DFT results

HSE06 on r2SCAN+rVV10 geometries gives Zr substituting for Hf at the 180° domain wall on (110) in ferroelectric orthorhombic (Pca2_1) Hf₀.₅Zr₀.₅O₂ (with the tetragonal pattern reversed and the polar layers in register, cations ordered in planes that alternate along c, charge 0, defect at (0, 0, 0) of the non-polar parent's cell, one defect per 74 Å² of wall) (remark: not checked against measurements) an E_b to the domain wall (positive if attractive) of -0.001 eV and a defect energy offset between the two domains, magnitude of 0.001 eV.